Simulation summary

Formula	Space group	System	Method	Remark	Result
Ru	P63/mmc	ordered alloy with Ti on 1 of 16 Ru sites, neutral Ru15Ti cell of symmetry P-6m2, in tension along [0001], other stresses relaxed	r2SCAN meta-GGA	run without spin, though a magnetic state lies lower at the highest stress	strain perpendicular to both the pulling direction and [2-1-10] at 1% axial extension -0.2 %; strain perpendicular to both the pulling direction and [2-1-10] at 2.5% axial extension -0.6 %; strain perpendicular to both the pulling direction and [2-1-10] at 5% axial extension -1.0 %; strain perpendicular to both the pulling direction and [2-1-10] at 7.5% axial extension -1.5 %; strain perpendicular to both the pulling direction and [2-1-10] at 10% axial extension -1.9 %; strain perpendicular to both the pulling direction and [2-1-10] at 12.5% axial extension -2.3 %
α-alumina	-	aluminum-site lanthanum paired with aluminum-site lanthanum, charge +1, spin 1/2, about C1 symmetry, nucleus: O with 4 Al at 1.84 to 1.99 Å, 2.57 Å from the atom with the most spin	HSE06 hybrid DFT	-	p-orbital spin population in the atom's PAW sphere 0.021 electrons
(0001) surface of β-Si3N4 with NH2 and NH coverages of 6.0 and 6.0 nm⁻²	-	N atom (in a molecule with no bond to the surface; bonded to 2 C and Hf; one of 4 alike) of intact adsorbed Hf(NEt2)4, adsorbate coverage of 0.67 per nm²	PBEsol ΔSCF on r2SCAN+rVV10 geometries	its lab check passed, but had no case like this	N 1s binding energy (referenced to the vacuum level of the adsorbate-free surface, calibrated to one measured line) 402.02 eV; N 1s relative binding energy (substrate line set to zero) 1.47 eV
hydroxylated bixbyite Y2O3(111) surface with 3.1 bridging OH/nm²	-	band of the antisymmetric Mo-O stretch of O bonded to Mo and Y (2 modes per cell) at the reacting site after the step O-H* + MoO2Cl2 → O-MoO2Cl* + HCl, in-plane cell area of 1.9 nm²	DFT (PBEsol)	such values missed their lab check in r2SCAN+rVV10; the product may have lower forms	intensity-weighted centroid of the harmonic frequencies 898 cm^-1
regular oxygen atom near the interface of amorphous SiO2 on β-phase Ga2O3(-201)	-	0.4 Å into the amorphous SiO2 from interface 1, total charge +1, reaction: O-H → H on another O, sought towards the channel's middle	r2SCAN + harmonic transition-state theory	one path at one site in one model; only H's modes are counted, with one too many at the saddle; no tunnelling; not checked against measurements	hydrogen-to-deuterium isotope effect on the backward reaction rate at 125 °C 2.6; hydrogen-to-deuterium isotope effect on the backward reaction rate at 400 °C 1.7
sinoite (disilicon dinitride oxide)	-	antisite nitrogen on the oxygen sublattice paired with antisite oxygen on the nitrogen sublattice, charge -1, spin 1/2, about C1 symmetry, nucleus: O with 2 Si at 1.61 to 1.63 Å, 1.61 Å from the atom with the most spin	PBEsol on HSE06 geometries	this charge is never the stable one	isotropic ¹⁷O HFCC -32.6 MHz; uniaxial hyperfine constant b of the oxygen-17 nucleus (A∥ = a + 2b) -14.4 MHz; electric quadrupole interaction constant eQV_zz/h of O-17 -4.28 MHz; ∫(ρ↑ − ρ↓) dV over the atom's Voronoi cell 0.090 electrons
ZrSiO4 (zirconium silicate)	I4_1/amd	silicon-site ruthenium, under the most favourable growth conditions for the dopant, Δμ_Ru = -1.39 eV and Δμ_Si = -7.11 eV relative to the elemental phases	r2SCAN with HSE06 band edges	not checked against measurements	energy of formation for net charge +3 with the electron chemical potential at the VBM -1.48 eV; energy of formation for net charge +2 with the electron chemical potential at the VBM -1.18 eV; energy of formation for net charge +1 with the electron chemical potential at the VBM 0.46 eV; energy of formation for net charge 0 with the electron chemical potential at the VBM 3.10 eV; energy of formation for net charge -1 with the electron chemical potential at the VBM 6.93 eV; energy of formation for net charge -2 with the electron chemical potential at the VBM 12.02 eV
bare Pt(111)	-	ordered monolayer of the carboxylic acid C3H6O2 (R-COOH → RCOO* + ½ H2, R = ethyl), 5 molecules per nm², 1 per cell	optB88-vdW on rev-vdW-DF2 geometries	not checked against measurements	average reaction energy per adsorbate (uncoated surface and gas as reference, negative = favourable) -0.58 eV
Al2O3 on (0001) GaN	-	O atom (bonded to 3 Al at 1.73 to 1.90 Å; 4.3 Å from the defect's centre; 2.9 Å into the amorphous Al2O3 from the interface at the Ga face (0001) of GaN) at interstitial H (charge -1; 3.3 Å into the amorphous Al2O3 from the interface at the Ga face (0001) of GaN) in a stack	HSE06 hybrid DFT	one small model of the interface; the glass has partly ordered; includes a wider rearrangement of the stack	ground-state intrinsic atomic orbital charge q_IAO of O -0.91 e
product complex of the gas-phase ligand exchange RuF5 + SiH3N(CH3)2 → Ru(N(CH3)2)F4 + SiH3F	-	S = 3/2	PW6B95-D3(BJ)//ωB97X-D3(BJ)	not checked against measurements	relative enthalpy at 298 K (vs. separated reactants) -247.6 kJ mol⁻¹
low quartz (silica)	-	silicon-site germanium paired with sodium at an interstitial site, charge 0, spin 1/2, about C1 symmetry, nucleus: Ge with 4 O at 1.82 to 1.91 Å, part of the defect and with the most spin	DD-PBE0 on HSE06 geometries	this charge is never the stable one	⁷³Ge quadrupolar coupling constant -48.1 MHz; ∫(ρ↑ − ρ↓) dV over the atom's Voronoi cell 0.528 electrons
4H-SiC	P63mc	B on Si's site next to Mg on Si's site, on the quasi-cubic site of Si and the quasi-cubic site of Si, net spin 3 μB at charge 0 and 2 μB at charge -1, in a metastable form at charge -1	r2SCAN meta-GGA	the spin is unsure; this method missed its lab check	(-/0) thermodynamic transition level above the valence band edge 0.41 eV; (-/0) thermodynamic transition level below the conduction band edge 2.20 eV